Computed values

α-cristobalite SiO$_2$(101) slab bearing 4.9 single silanols (≡Si-OH) per square nanometer of surface, band of the O-H stretch of hydrogen-bonded OH bonded to Si (the lower in wavenumber of 2 such; one mode per cell) at the reacting site after the step O-SiMe3* + SiH2(NEt2)2 → O-SiH2(NEt2)* + SiMe3(NEt2) (earlier: SiMe3(NMe2) binds at O-H and loses NMe2 as HNMe2), computational cell 1.6 nm² in area / GGA-PBEsol (remark: not checked against measurements; the product may have lower forms; rough, from few k-points) / IR intensity per cell summed over both in-plane directions 1700 km/mol
Si(100)-(2×1), with one NH2 and one H on each dimer, and every NH2 on the same side of the row, band of the N-C stretch of CH2 bonded to C and N (mixed with the N-C stretch of CH3 bonded to N; the higher in wavenumber of 2 such; 3 modes per cell) at the reacting site after the step N-H* + Hf(NEtMe)4 → N-Hf(NEtMe)3* + HNEtMe, 1.2 nm² cell / r2SCAN+rVV10 (remark: not checked against measurements; the product may have lower forms) / absolute IR intensity A per cell (E-field perpendicular to the surface) 9.8 km/mol